Formula & Symmetry & System & Functional & Remark & ΔEf [eV per atom] \\
\hline
Ta2WMoS8 & No. 187 & - & HSE06+D3(BJ) & doubtful: it includes the strain energy of another functional's geometry & -1.11 \\
TiNb3C2As2 & No. 156 & - & DFT (PBEsol) & - & -0.83 \\
Bi3SbSi6S18 & P3 & - & DFT-LDA & doubtful: it includes the strain energy of another functional's geometry & -0.50 \\
FeNi2Pt4 & Immm & - & DFT (PBEsol) & - & -0.13 \\
TaW & No. 227 & - & DFT (PBEsol) & - & -0.07 \\
Hf4Te3Se & No. 5 & - & PET-OMat-S (machine-learned potential) & - & -0.73 \\
La2AsSb & P63/mmc & - & hybrid DFT (HSE06) & doubtful: it includes the strain energy of another functional's geometry & -1.58 \\
MgRh2 & No. 227 & - & optB88-vdW & doubtful: it includes the strain energy of another functional's geometry & -0.10 \\
La4In3 & R-3 & - & DFT (PBEsol) & - & -0.45 \\
Nb2CN & Cmc21 & - & MS-B86bl & doubtful: it includes the strain energy of another functional's geometry & -0.64 \\
SnSSe & No. 12 & 2D sheet, 1-layer & r2SCAN+D3(BJ)-ATM & - & -0.45 \\
B11 TiAu & - & - & PET-OMat-S (machine-learned potential) & - & -0.45 \\
In5GaAl2N4P4 & No. 6 & - & PET-OMAD-S (machine-learned potential) & - & -0.21 \\
V3Ru & No. 63 & - & DFT (r2SCAN) & - & -0.34 \\
Sr2Ta2O7 & C2/m & - & WC & doubtful: it includes the strain energy of another functional's geometry & -3.11 \\
NbCr6Ge6 & No. 191 & - & TM & doubtful: it includes the strain energy of another functional's geometry & -0.21 \\
Sr2TaNO3 & No. 63 & - & hybrid DFT (HSE06) & - & -2.60 \\
MgZr5Zn4 & P4/mmm & - & AM05 & doubtful: it includes the strain energy of another functional's geometry & -0.16 \\
CuFeCoSn2 & No. 51 & - & DFT (r2SCAN) & doubtful & 0.11 \\
NiCu8 & No. 139 & - & DFT (PBEsol) & - & 0.00 \\
SrGaP & No. 62 & - & r2SCAN+rVV10 & - & -0.96 \\
CsRbKCdF5 & Imm2 & - & SCAN & doubtful: it includes the strain energy of another functional's geometry & -2.80 \\
Nb4GeC2Sb & No. 187 & - & DFT (PBEsol) & - & -0.56 \\
CaAgAs & No. 189 & - & MACE-MPA-0+D3(BJ) (machine-learned potential) & - & -0.82 \\
CoPd2Ni & No. 160 & - & DFT-LDA & doubtful: it includes the strain energy of another functional's geometry & 0.11 \\
TiNiGe2 & P4/nmm & - & r2SCAN-L & doubtful: it includes the strain energy of another functional's geometry & -0.38 \\
Mo2OsTe4 & No. 2 & - & mBEEF & doubtful: it includes the strain energy of another functional's geometry & -0.28 \\
InGaSe2 & No. 51 & 2D sheet, 1-layer & r2SCAN+D4 & doubtful: it includes the strain energy of another functional's geometry & -0.61 \\
MgAl2HfO6 & No. 146 & - & hybrid DFT (HSE06) & - & -3.23 \\
Ir5Co9 & P3m1 & - & DFT (r2SCAN) & doubtful: it includes the strain energy of another functional's geometry & 0.04 \\
NbAu2 & P6/mmm & - & r2SCAN+SOC & doubtful: it includes the strain energy of another functional's geometry & -0.22 \\
Co7IrGe8 & No. 146 & - & DFT (PBEsol) & - & -0.29 \\